Computed values

Compound, Symmetry, Functional, Result
C20H22Mo2N2O8, "P-1, triclinic", r2SCAN+rVV10, NN H–C separation 1.08 Å; NN C–O separation 1.27 Å; NN N–C separation 1.34 Å; C–C nearest-neighbor distance 1.35 Å; NN Mo–O separation 2.09 Å
K2BaPb4, "C2/c, monoclinic", DFT-r2SCAN, Pb–Pb nearest-neighbor distance 3.09 Å; NN K–Pb separation 3.53 Å; NN Ba–Pb separation 3.80 Å
EuAtBr, "Pnma, orthorhombic", r2SCAN+rVV10, NN Eu–Br separation 3.12 Å; NN Eu–At separation 3.55 Å
Ba3Co4Sn16, "I4/mmm, tetragonal", DFT-r2SCAN, NN Co–Sn separation 2.59 Å; Sn–Sn nearest-neighbor distance 2.78 Å; NN Ba–Sn separation 3.72 Å
CrNiPt6, "P4/mmm, tetragonal", DFT-r2SCAN, NN Ni–Pt separation 2.73 Å; Pt–Pt nearest-neighbor distance 2.73 Å; NN Cr–Pt separation 2.74 Å
TbNi9In2, "P4/mbm, tetragonal", DFT-r2SCAN, Ni–Ni nearest-neighbor distance 2.36 Å; NN Ni–In separation 2.60 Å; NN Tb–Ni separation 2.99 Å
Ti2Fe2RhPtGa2, "P-4m2, tetragonal", DFT-r2SCAN, NN Fe–Ga separation 2.59 Å; NN Ti–Fe separation 2.59 Å; NN Ti–Rh separation 2.59 Å; NN Pt–Ga separation 2.62 Å
PuSb4O12, "Im-3, cubic", r2SCAN+U, NN Sb–O separation 1.97 Å; NN Pu–O separation 2.52 Å
Dy3NiAlS7, "P63, hexagonal", DFT-r2SCAN, NN Al–S separation 2.23 Å; NN Ni–S separation 2.42 Å; NN Dy–S separation 2.74 Å
Mg2Rh3Zn, "Cmmm, orthorhombic", DFT-r2SCAN, NN Rh–Zn separation 2.59 Å; NN Mg–Rh separation 2.64 Å
SrCaIrZn, "R3m, rhombohedral", r2SCAN+rVV10, NN Ir–Zn separation 2.48 Å; NN Ca–Zn separation 3.03 Å; NN Sr–Ir separation 3.19 Å
Li2In(HPO4)(PO4), "P21, monoclinic", DFT-r2SCAN, NN H–O separation 1.04 Å; NN P–O separation 1.52 Å; NN Li–O separation 1.93 Å; NN In–O separation 2.13 Å
Ca5PtGa2, "I4/mcm, tetragonal", DFT-r2SCAN, Ga–Ga nearest-neighbor distance 2.45 Å; NN Ca–Ga separation 3.02 Å; NN Ca–Pt separation 3.16 Å
TlCuSnCl6, "P-31c, trigonal", r2SCAN+rVV10, NN Sn–Cl separation 2.46 Å; NN Cu–Cl separation 2.51 Å; NN Tl–Cl separation 3.14 Å
CaCoIn5, "P4/mmm, tetragonal", DFT-r2SCAN, NN Co–In separation 2.71 Å; NN Ca–In separation 3.24 Å
Rb2LiGeBr5, "Cmc21, orthorhombic", r2SCAN+rVV10, NN Li–Br separation 2.44 Å; NN Ge–Br separation 2.60 Å; NN Rb–Br separation 3.30 Å
GdYO2(OH)2, "Pm, monoclinic", DFT-r2SCAN, NN O–H separation 0.96 Å; NN Y–O separation 2.27 Å; NN Gd–O separation 2.29 Å
BaAg3Sb2, "C2/m, monoclinic", r2SCAN+rVV10, NN Ag–Sb separation 2.78 Å; NN Ba–Sb separation 3.53 Å
EuNp(PO4)2, "P-1, triclinic", DFT-r2SCAN, NN P–O separation 1.53 Å; NN Np–O separation 2.40 Å; NN Eu–O separation 2.45 Å
C11H10N2O3, "P-1, triclinic", r2SCAN+rVV10, NN C–H separation 1.08 Å; NN C–O separation 1.22 Å; NN O–N separation 1.23 Å; NN C–N separation 1.24 Å; C–C nearest-neighbor distance 1.38 Å
Sc2Cu, "Pnma, orthorhombic", DFT-r2SCAN, NN Sc–Cu separation 2.59 Å
ScMgRh, I4mm, DFT-r2SCAN, NN Sc–Rh separation 2.69 Å; NN Mg–Rh separation 2.76 Å
YFe6Sn6, "Immm, orthorhombic", DFT-r2SCAN, Fe–Fe nearest-neighbor distance 2.70 Å; NN Fe–Sn separation 2.70 Å; NN Y–Sn separation 3.01 Å
Mg3FeO6, R-3, r2SCAN+U, NN Fe–O separation 1.84 Å; NN Mg–O separation 2.04 Å